Simulation summary

At the DFT-PBEsol level, CuAlSiTe₄ (I-4) (-1% (001) biaxial strain) shows a strain energy of 0.711 meV/atom and an average of the two in-plane principal stresses (tension taken as positive) of -0.413 GPa.